DFT results

According to PBEsol, NaGaGeBrCl₅ (P1, triclinic) has a formation enthalpy of -1.2 eV per atom.
According to HSE06, InGa₂AlO₆ (P1, triclinic) has a formation enthalpy of -2.1 eV per atom.
According to PET-OMAD-S (machine-learned potential), TiTa₃N₄ (P6̄m2, hexagonal) has a formation enthalpy of -1.3 eV per atom.
According to HSE06, ordered MgP₀.₅As₁.₅ (Cmc2₁, orthorhombic) has a formation enthalpy of -0.3 eV per atom.
According to LDA, ZrV₂C₂ (Immm, orthorhombic) (remark: doubtful: it includes the strain energy of another functional's geometry) has a formation enthalpy of -0.7 eV per atom.
According to LDA, Mg₄Hg₂Te₃S₃ (P1, triclinic) (remark: doubtful: it includes the strain energy of another functional's geometry) has a formation enthalpy of -0.8 eV per atom.
At the r2SCAN+SOC level, CaLaN₄ (C2, monoclinic) shows a formation enthalpy of -0.8 eV per atom.
According to LDA, In₂GaAlP₄ (P4̄m2, tetragonal) has a formation enthalpy of -0.3 eV per atom.
At the r2SCAN+D3(BJ) level, Cs₂AsBr₅ (I4mm, tetragonal) shows a formation enthalpy of -1.5 eV per atom.
According to PBEsol, Mg₂CdZnO₄ (P4̄m2, tetragonal) has a formation enthalpy of -1.9 eV per atom.
At the PET-MAD-S 1.6 (machine-learned potential) level, InSnBr3 (C2/m) shows a formation enthalpy of -0.9 eV per atom.
At the PBEsol level, PdNiSi2 (Pmn21) shows a formation enthalpy of -0.6 eV per atom.
At the HSE06 level, Ta2W2Cu (C2/m) shows a formation enthalpy of 0.2 eV per atom.
According to r²SCAN, ZnPbAs₂ (R3m, rhombohedral) has a formation enthalpy of -0.1 eV per atom.
At the r²SCAN level, TiIrAl5 (P4/mmm) shows a formation enthalpy of -0.6 eV per atom.
According to r²SCAN, Cs₂Na₂SeTe (P4mm, tetragonal) has a formation enthalpy of -1.3 eV per atom.